Computed values

a Ge dangling bond (backed by three O) with B in place of the Ge near the interface of GeO2 on Ge(001) (3.6 Å into the a-GeO$_{2}$ from interface 2) was studied in HISS (remark: one site in one model; a nearby site is lower; a lower state of another sort isn't counted; not checked against measurements), where its passivation reaction energy (negative if exothermic) exchanging atoms with α-rhombohedral B and Ge (Fermi level at mid-gap of Ge) equals -3.74 eV.